{"formula": "zinc blende ZnO co-doped with 8.33% Na and 8.33% Al on the cation sites", "case": "zero external stress, random alloy modelled by one Zn40Na4Al4O48 SQS", "xc": "DFT-PBEsol", "remark": "not checked against measurements", "ΔE vs. wurtzite (B4) [meV per formula unit]": -1.6}
{"formula": "zinc blende GaN co-doped with 4.17% Zn and 4.17% Sn on the cation sites", "case": "zero external stress, random alloy modelled by one Ga44Zn2Sn2N48 SQS", "xc": "HSE06 on r²SCAN+rVV10 geometries", "remark": "not checked against measurements", "ΔE vs. wurtzite (B4) [meV per formula unit]": 26.3}
{"formula": "beryllium and hafnium co-doped GaN, hexagonal BN-like polymorph with planarity enforced, 8.33% and 8.33% of cation sites respectively", "case": "zero external stress, random alloy modelled by one Ga40Be4Hf4N48 SQS", "xc": "DFT (LDA)", "remark": "not checked against measurements", "ΔE vs. wurtzite (B4) [meV per formula unit]": 361.3}
{"formula": "zinc blende AlN co-doped with 12.5% Ca and 12.5% Sn on the cation sites", "case": "zero external stress, random alloy modelled by one Al36Ca6Sn6N48 SQS", "xc": "DFT (LDA)", "remark": "not checked against measurements", "ΔE vs. wurtzite (B4) [meV per formula unit]": 35.8}
{"formula": "rock-salt Al0.75Sc0.25N co-doped with 4.17 at.% Zn and 4.17 at.% Zr (cation basis)", "case": "zero external stress, random alloy modelled by one Al32Sc12Zr2Zn2N48 SQS", "xc": "r²SCAN+rVV10", "remark": "this method missed its lab check", "ΔE vs. wurtzite (B4) [meV per formula unit]": 153.8}
{"formula": "Fe-doped rocksalt GaN with 8.33% of the cation sites substituted", "case": "zero external stress, random alloy modelled by one Ga44Fe4N48 SQS", "xc": "HSE06 on r²SCAN+rVV10 geometries", "remark": "the same calculation in r2SCAN+rVV10 missed its lab check; an electronic state is unsure", "ΔE vs. wurtzite (B4) [meV per formula unit]": 886.4}
{"formula": "sodium and indium co-doped ZnO, hexagonal BN-like polymorph with planarity enforced, 4.17% and 4.17% of cation sites respectively", "case": "zero external stress, random alloy modelled by one Zn44Na2In2O48 SQS", "xc": "DFT (LDA)", "remark": "not checked against measurements", "ΔE vs. wurtzite (B4) [meV per formula unit]": 100.4}
{"formula": "Ga-doped rocksalt ZnO with Ga on 12.5% of cation sites and charge-compensating cation vacancies on 6.25%", "case": "zero external stress, random alloy modelled by one Zn39Ga6O48 SQS", "xc": "DFT-PBEsol", "remark": "the same calculation in r2SCAN+rVV10 missed its lab check", "ΔE vs. wurtzite (B4) [meV per formula unit]": 131.1}
{"formula": "rock-salt GaN co-doped with 16.7 at.% Mg and 16.7 at.% Sn (cation basis)", "case": "zero external stress, random alloy modelled by one Ga32Mg8Sn8N48 SQS", "xc": "r²SCAN+rVV10", "remark": "this method missed its lab check", "ΔE vs. wurtzite (B4) [meV per formula unit]": 552.4}
{"formula": "P-substituted zinc blende GaN (2.08% of anion sites)", "case": "Ga48PN47 periodic cell, no epitaxial constraint, relaxed lattice", "xc": "DFT-r2SCAN", "remark": "not checked against measurements", "ΔE vs. wurtzite (B4) [meV per formula unit]": 11.4}
{"formula": "rock-salt AlN co-doped with 8.33 at.% Be and 8.33 at.% Ge (cation basis)", "case": "zero external stress, random alloy modelled by one Al40Be4Ge4N48 SQS", "xc": "DFT-r2SCAN", "remark": "the same calculation in r2SCAN+rVV10 missed its lab check", "ΔE vs. wurtzite (B4) [meV per formula unit]": 428.5}
{"formula": "strontium and germanium co-doped GaN, hexagonal BN-like polymorph with planarity enforced, 4.17% and 4.17% of cation sites respectively", "case": "zero external stress, random alloy modelled by one Ga44Sr2Ge2N48 SQS", "xc": "DFT-r2SCAN", "remark": "not checked against measurements", "ΔE vs. wurtzite (B4) [meV per formula unit]": 485.8}
{"formula": "layered hexagonal (held flat) AlN with Li on 12.5% of the cation sites and Ta on 12.5% of the cation sites", "case": "stress-free, one quasi-random Al36Li6Ta6N48 cell", "xc": "DFT (LDA)", "remark": "not checked against measurements", "ΔE vs. wurtzite (B4) [meV per formula unit]": 12.9}
{"formula": "rock salt Zn0.67Mg0.33O with Zr on 2.08% of the cation sites and compensating vacancies on 2.08% of the cation sites", "case": "stress-free, one quasi-random Zn30Mg16ZrO48 cell", "xc": "HSE06 on r²SCAN+rVV10 geometries", "remark": "the same calculation in r2SCAN+rVV10 missed its lab check", "ΔE vs. wurtzite (B4) [meV per formula unit]": 79.1}
{"formula": "beryllium and zirconium co-doped GaN, hexagonal BN-like polymorph with planarity enforced, 16.7% and 16.7% of cation sites respectively", "case": "zero external stress, random alloy modelled by one Ga32Be8Zr8N48 SQS", "xc": "r²SCAN+rVV10", "remark": "not checked against measurements", "ΔE vs. wurtzite (B4) [meV per formula unit]": 290.8}
{"formula": "Be/O co-substituted B1-Al0.75Sc0.25N (Be on 2.08% of cation sites, O on 2.08% of anion sites)", "case": "zero external stress, random alloy modelled by one Al35Sc12BeN47O SQS", "xc": "DFT (LDA)", "remark": "the same calculation in r2SCAN+rVV10 missed its lab check", "ΔE vs. wurtzite (B4) [meV per formula unit]": 62.1}
{"formula": "P-substituted zinc blende AlN (4.17% of anion sites)", "case": "Al48P2N46 periodic cell, no epitaxial constraint, relaxed lattice", "xc": "DFT (LDA)", "remark": "not checked against measurements", "ΔE vs. wurtzite (B4) [meV per formula unit]": 50.5}
{"formula": "zinc blende ZnO co-doped with 16.7% Li and 16.7% Sc on the cation sites", "case": "zero external stress, random alloy modelled by one Zn32Li8Sc8O48 SQS", "xc": "DFT-r2SCAN", "remark": "not checked against measurements", "ΔE vs. wurtzite (B4) [meV per formula unit]": 21.4}
{"formula": "P-substituted zinc blende Al0.75Sc0.25N (4.17% of anion sites)", "case": "zero external stress, random alloy modelled by one Al36Sc12P2N46 SQS", "xc": "DFT-PBEsol", "remark": "not checked against measurements", "ΔE vs. wurtzite (B4) [meV per formula unit]": 96.5}
{"formula": "rock-salt GaN co-doped with 8.33 at.% Be and 8.33 at.% Ge (cation basis)", "case": "zero external stress, random alloy modelled by one Ga40Be4Ge4N48 SQS", "xc": "HSE06 on r²SCAN+rVV10 geometries", "remark": "the same calculation in r2SCAN+rVV10 missed its lab check", "ΔE vs. wurtzite (B4) [meV per formula unit]": 926.3}
{"formula": "layered hexagonal (held flat) AlN with Mg on 12.5% of the cation sites and Zr on 12.5% of the cation sites, with the dopants confined to every second basal plane", "case": "Al36Mg6Zr6N48 periodic cell, no epitaxial constraint, relaxed lattice", "xc": "r²SCAN+rVV10", "remark": "not checked against measurements", "ΔE vs. wurtzite (B4) [meV per formula unit]": 152.7}
{"formula": "zinc blende AlN co-doped with 16.7% Ga and 16.7% Gd on the cation sites", "case": "zero external stress, random alloy modelled by one Al32Ga8Gd8N48 SQS", "xc": "DFT-r2SCAN", "remark": "not checked against measurements; sensitive to the k-mesh or electronic state", "ΔE vs. wurtzite (B4) [meV per formula unit]": 43.8}
{"formula": "rock salt Zn0.67Mg0.33O with Be on 4.17% of the cation sites", "case": "stress-free, one quasi-random Zn30Mg16Be2O48 cell", "xc": "r²SCAN+rVV10", "remark": "this method missed its lab check", "ΔE vs. wurtzite (B4) [meV per formula unit]": 53.0}
{"formula": "layered h-Al0.75Sc0.25N (constrained flat) doped with 4.17 cat.% Si and with C on 4.17% of the anion sites", "case": "zero external stress, random alloy modelled by one Al34Sc12Si2C2N46 SQS", "xc": "DFT (LDA)", "remark": "not checked against measurements", "ΔE vs. wurtzite (B4) [meV per formula unit]": 94.3}